Sc3InS6 (R3) was studied in PET-OMat-S (machine-learned potential), where its modulus of rigidity (Hill average) equals 30.29 GPa, its VRH Young's modulus equals 80.40 GPa, its C11 equals 117.3 GPa, its C12 equals 61.71 GPa, its C13 equals 55.80 GPa and its C33 equals 116.5 GPa. Li4AgAuSb2 (P-4m2) ((1+1) SL) was studied in GGA-PBEsol, where its formation energy equals -0.51 eV/atom. Within GGA-PBEsol, cubic perovskite yttrium orthoaluminate is found to have a m_e* of 0.45 m_0. HfMn2AsP (P4/mmm) ((1+1) SL) was studied in DFT-LDA (remark: doubtful: it includes the strain energy of another functional's geometry), where its formation energy equals -0.62 eV/atom. Within GGA-PBEsol, Hf2RuRh (P4/mmm) ((2+2) SL) is found to have a volume of 16.8 Å3/atom. CrRh5 (P4/mmm) was studied in LAK (remark: doubtful: it includes the strain energy of another functional's geometry), where its formation energy equals 0.10 eV/atom. Sn3Pb3SeSTe4 (P1) ((2+2) SL) was studied in BEEF-vdW, where its m_e* equals 0.19 m_0. CoRuCuAl2 (P4mm) (1 + 1 superlattice) was studied in rev-vdW-DF2, where its electronic density of states near the Fermi level (within about 0.4 eV) equals 0.784 states/eV per atom. Cu5Pt5InPb (Pmmm) ((1+1) SL) was studied in r²SCAN, where its volume equals 14.8 Å3/atom. MnFeNi4Si2 (P4/mmm) was studied in vdW-DF-cx, where its electronic density of states near the Fermi level (within about 0.4 eV) equals 0.823 states/eV per atom, its spin polarization near E_F equals -36.80 % and its max. atomic spin moment m_s equals 2.859 Bohr magnetons. MgZnC (P4/mmm) ((2+2) SL) was studied in r²SCAN, where its formation energy equals 0.36 eV/atom. Within GGA-PBEsol, L12 TiCo3 (Pm-3m) is found to have a formation energy of -0.29 eV/atom. Within HSE, ordered AlSb0.5As0.5 (P-6m2) ((3+3) SL) is found to have a calculated E_g of 0.00 eV. CrRu3Zn2 (P4/mmm) was studied in GGA-PBEsol, where its volume equals 13.0 Å3/atom. Ni4BC (P-3m1) ((2+2) SL) was studied in HSE, where its electronic density of states near the Fermi level (within about 0.4 eV) equals 0.296 states/eV per atom. MgZnC3 (P2/m) ((1+1) SL) was studied in HSE, where its formation energy equals 0.37 eV/atom. Pt2Co3Cu3 (R-3m) (1 + 1 superlattice) was studied in vdW-DF-cx, where its electronic density of states near the Fermi level (within about 0.4 eV) equals 1.152 states/eV per atom, its spin polarization near E_F equals -61.56 % and its max. atomic spin moment m_s equals 1.676 Bohr magnetons. Within PBEsol+DMFT, SrCaRh2O2 (P-4m2) ((1+1) SL) is found to have a calculated E_g of 0.00 eV. Mn2Co4SiGe (P4/mmm) ((1+1) SL) was studied in GGA-PBEsol, where its electronic density of states near the Fermi level (within about 0.4 eV) equals 0.395 states/eV per atom, its spin polarization near E_F equals 58.39 %, its max. atomic spin moment m_s equals 3.045 Bohr magnetons, its magneto-crystalline anisotropy energy per atom (positive values indicate an easy axis) equals 0.002 meV atom⁻¹, its MAE per unit volume (positive for easy-axis anisotropy) equals 0.031 MJ/m³ and its orbital moment of the most magnetic element equals 0.014 Bohr magnetons. Cu2C2N2SeS (P3m1) ((1+1) SL) was studied in MACE-MPA-0 (machine-learned potential), where its modulus of rigidity (Hill average) equals 11.78 GPa, its VRH Young's modulus equals 32.56 GPa, its max. Γ phonon freq. (computed cell) equals 2205 cm-1, its ν_VRH equals 0.382, its polycrystalline longitudinal elastic wave velocity v_l equals 4.401 km s⁻¹ and its v_t (polycrystal) equals 1.924 km s⁻¹. Within HSE, sodium germanate (Cmc2_1) is found to have a calculated E_g of 4.91 eV. Within r²SCAN, LaAg2AlIn (I4mm) ((3+3) SL) is found to have a density ρ of 7.150 g/cm3, a mean distance to the closest neighbouring atom of 2.820 Å, a cell parameter a of 4.609 Å, a c-axis length of 32.57 Å, an average distance from Al to its 5 nearest neighbors of 2.618 Å and an average distance from In to its 5 nearest neighbors of 2.751 Å. LaNiSiN (P4/nmm) was studied in r2SCAN-L, where its calculated E_g equals 0.00 eV. Within DFT-LDA, a sheet of CaMgSbI (two layers, turned 180°, I over Ca) is found to have an EA of 3.96 eV.